| Formula | Space group | Case | Method | Remark | Result |
|---|---|---|---|---|---|
| ScNbS4 | I-4m2 | at 3 GPa | PBEsol | doubtful | DOS near EF (about ±0.2 eV) 0.183 states/eV per atom |
| rhombohedral Pb₃CoIrO₆ (lead cobalt iridium oxide) | R3̄c, no. 167 | - | PBE+U | - | lattice parameter along the a axis 10.23 angstrom; unit-cell parameter c 10.88 angstrom |
| SiO2 | P6422 | +1.5% biaxial strain in the (0001) plane | MS2 | doubtful | hole effective mass mh* harmonically averaged over directions 2.514 m_e |
| In2GaN2Sb | P3m1 | - | PET-OMAD-S (machine-learned potential) | - | formation energy from the elements 0.0 eV per atom |
| monoclinic RbAlPBr | Cc, no. 9 | +1% biaxial strain in the (100) plane | PBE+D3(BJ) | - | average volume per atom 31 Å3/atom |
| Nb3MoRu5Co3 | Pmm2 | - | LDA | - | formation energy from the elements -0.1 eV per atom |
| P | - | two-dimensional (2D) nanosheet, -1.6% biaxial strain in its plane | revPBE | - | strain energy 4.917 meV atom⁻¹; avg. in-plane σ2D (tension > 0) -1.291 N/m |
| tetragonal VTaO₄ (vanadium tantalum oxide) | P4̄m2, no. 115 | at 4.5 GPa | PBEsol | - | net spin moment 0.3 μ_B/atom |